Simulation summary

Q: What does r²SCAN give for cubic Tl2Pt2O7 (thallium platinum oxide) [Fd-3m]?
A: The closest Pt–O contact distance is 2.00 angstrom and the closest Tl–O contact distance is 2.21 angstrom.

Q: What does r²SCAN give for tetragonal intermetallic Ti3PdAu [I4mm]?
A: The closest Ti–Pd contact distance is 2.65 angstrom, the closest Ti–Au contact distance is 2.72 angstrom and the shortest Ti–Ti bond length is 2.83 angstrom.

Task: estimate the r²SCAN result for LaAl(BO3)2 [R-3].
Answer: closest B–O contact distance 1.37 angstrom, closest Al–O contact distance 1.91 angstrom and closest La–O contact distance 2.48 angstrom

Task: estimate the r²SCAN result for monoclinic K6Ge2O7 [P2_1/c].
Answer: closest Ge–O contact distance 1.74 angstrom and closest K–O contact distance 2.60 angstrom